First-principles data

Calculations on SnZrPtSTe₄Se (Cm) with DFT (PBEsol) yield a VRH shear modulus G of 19.52 GPa, a Hill Young's modulus EH of 49.72 GPa, a highest Γ-point phonon frequency of the simulation cell of 370.4 cm-1, a Poisson's ratio νH in the Hill approximation of 0.274, an aggregate compressional wave velocity VP of 2.928 km s⁻¹ and a S-wave velocity of the polycrystalline material of 1.635 km s⁻¹.

With CHGNet 0.3.0 (machine-learned potential), we obtain for HfVO4 (P21/c) a VRH shear modulus G of 55.91 GPa, a Hill Young's modulus EH of 153.1 GPa, a Poisson's ratio νH in the Hill approximation of 0.369, an aggregate compressional wave velocity VP of 6.021 km s⁻¹, a S-wave velocity of the polycrystalline material of 2.743 km s⁻¹ and a θD^el of 414.8 K.

Calculations on intermetallic CoNi₃Mn₄ (Im3̄m) with PET-OMat-S (machine-learned potential) yield a VRH shear modulus G of 65.86 GPa, a Hill Young's modulus EH of 174.3 GPa, a highest Γ-point phonon frequency of the simulation cell of 273.4 cm-1, a ΔH_mix relative to NiMn (Pm3̄m) and CoMn (Pm3̄m) of -1.672 meV atom⁻¹, a Poisson's ratio νH in the Hill approximation of 0.323 and an aggregate compressional wave velocity VP of 5.714 km s⁻¹.

With GFN1-xTB (tight binding), we obtain for Al₅GaNP₃As₂ (Pm) a VRH shear modulus G of 33.11 GPa, a Hill Young's modulus EH of 85.69 GPa, a highest Γ-point phonon frequency of the simulation cell of 443.8 cm-1, a ΔH_mix relative to Ga₆NP₃As₂ (Pm) and Al₆NP₃As₂ (Pm) of -13.72 meV atom⁻¹, a Poisson's ratio νH in the Hill approximation of 0.294 and a Vickers hardness HV from an empirical formula of 5.000 GPa.

With MACE-MPA-0 (machine-learned potential), we obtain for intermetallic Ta₅Nb₃Mn₄In₄ (I4mm) a VRH shear modulus G of 35.27 GPa, a Hill Young's modulus EH of 96.50 GPa, a highest Γ-point phonon frequency of the simulation cell of 231.5 cm-1, a ΔH_mix relative to Nb₂MnIn (P4/mmm) and Ta₂MnIn (P4/mmm) of -0.171 meV atom⁻¹, a Poisson's ratio νH in the Hill approximation of 0.368 and an aggregate compressional wave velocity VP of 3.859 km s⁻¹.

With MACE-MPA-0 (machine-learned potential), we obtain for ZnCdHg2Te4 (P-42m) a VRH shear modulus G of 14.49 GPa, a Hill Young's modulus EH of 38.40 GPa, a highest Γ-point phonon frequency of the simulation cell of 145.6 cm-1, a ΔH_mix relative to ZnHg₃Te₄ (P4̄3m) and ZnCd₃Te₄ (P4̄3m) of 0.655 meV atom⁻¹, a Poisson's ratio νH in the Hill approximation of 0.325 and an aggregate compressional wave velocity VP of 2.943 km s⁻¹.

Calculations on Ni3Se4O10Cl2 (C2/m) with MACE-MPA-0 (machine-learned potential) (remark: not the ground state) yield a VRH shear modulus G of 25.69 GPa, a Hill Young's modulus EH of 64.31 GPa and a Poisson's ratio νH in the Hill approximation of 0.252.

With PET-OMat-S (machine-learned potential), we obtain for intermetallic WPtAu (P4/nmm) a VRH shear modulus G of 51.65 GPa, a Hill Young's modulus EH of 142.4 GPa, a c11 of 368.4 GPa, a c12 of 130.2 GPa, a c13 of 135.8 GPa and a c33 of 251.5 GPa.